Simulation summary

SrTiO3 (perovskite, 8 f.u. cell, 4 Ca in place of Sr), +2% equibiaxial strain in the (110) film plane, single quasirandom cell in space group P1, a ≤ b in the pseudocubic frame
functional: DFT (LDA)
remark: the same calculation in PBEsol on the r2SCAN+rVV10 structure missed its lab check; for one orientation of the dopants
ε∞ along a: 6.08
ε∞ along b: 5.66
ε^∞_cc: 6.02

wurtzite GaN with Sc on 25% of the cation sites, with the dopants filling adjacent basal planes in turn, stress-free, Ga36Sc12N48 cell
functional: DFT-r2SCAN
cell length a: 3.258 Å
cell parameter c: 5.277 Å

hexagonal carborundum (space group No. 186), 4H, strained along the (11-20) normal, no Poisson relaxation
functional: DFT-r2SCAN
length of the most stretched Si–C bond at 33% tensile strain: 2.327 Å

a free-standing (112) film of 8 cation layers cut from tetragonal (P42/nmc) Hf0.5Zr0.5O2, indexed on a 3.6 × 3.6 × 5.2 Å cell, Hf and Zr in alternate planes, with 1 × (O replaced by NH) on each face per 37 Å² cell
functional: r²SCAN+rVV10
remark: not checked against measurements; it may have no barrier to the lower form; sensitive to the arrangement of H; only metastable
effective coordination number (ECoN) of cation layer 1 from the higher-vacuum-level surface: 5.6
effective coordination number (ECoN) of cation layer 2 from the higher-vacuum-level surface: 6.1
effective coordination number (ECoN) of cation layer 3 from the higher-vacuum-level surface: 7.2
effective coordination number (ECoN) of cation layer 4 from the higher-vacuum-level surface: 6.3
effective coordination number (ECoN) of cation layer 5 from the higher-vacuum-level surface: 6.6
effective coordination number (ECoN) of cation layer 6 from the higher-vacuum-level surface: 6.9